Task: estimate the DFT-r2SCAN result for a (011̄2)-oriented surface of rhombohedral Ti₈C₃N₂ (space group R3̄m).
Answer: γ_surf 2.00 J/m^2